{"compound": "rhombohedral RbLaTl2I6", "space_group": "R3, No. 146", "method": "GGA-PBEsol", "lowest optical phonon frequency at Γ (imaginary shown as negative) [cm⁻¹]": 21.07, "⟨ε∞⟩": 4.192, "zero-frequency electronic refractive index (directional average)": 2.047}